trigonal tellurium, +2.4% biaxial strain parallel to (0001), zero out-of-plane strain / r2SCAN+D3(BJ)-ATM / lowest optical phonon at the zone centre (negative if imaginary) 81.33 cm⁻¹
In2AlNSb2 (space group I-4m2), (001) biaxial strain, ε = -3% / DFT-PBEsol / mean in-plane stress, positive in tension -1.333 GPa
ordered WS1.5Se0.5 (space group P3m1), uniaxial [11-20] strain of +3% / GFN1-xTB (tight binding) / volume 18 Å³ per atom
sodium bismuth sulfide (NaBiS2) (space group R-3m), uniaxial [11-20] strain of +3% / DFT-PBEsol / lattice constant c 19.98 Å / density 5.172 g/cm³ / mean distance to the nearest neighbour 2.837 Å / shortest distance from S to its first shell of neighbours 2.818 Å / longest distance from S to its first shell of neighbours 2.936 Å / mean transverse strain -0.843 %
Ge2SbGaSe5 (space group P3m1) / r2SCAN+rVV10 (remark: doubtful: it includes the strain energy of another functional's geometry) / energy of formation -0.3 eV per atom
nickel bromide (NiBr2), 2D sheet / PBEsol+U / calculated band gap 2.1 eV
YInTe2Cl2, 2D sheet / DFT-HSE06 / calculated smallest direct gap 2.724 eV
Zr3Fe3SnSi5 (space group Immm) / DFT-PBE / lattice constant a 5.154 Å / lattice constant b 8.040 Å / lattice constant c 17.42 Å